- NiCuIn4 (I422): DFT-HSE06 computed VBM–CBM gap 0.00 eV
- Au2CdZn3AlGaS8 (P1, #1): BLYP+D3 conduction-band effective mass 0.17 m_e
- WMoO4 (Imm2): SOGGA electronic density of states near the Fermi level (within about 0.2 eV) 0.465 states/eV per atom
- Ba2InO3Br (P4/nmm, #129), -1% (001) biaxial strain: DFT-r2SCAN (remark: without LO-TO splitting) maximum zone-center phonon frequency (no LO-TO splitting) 571 cm^-1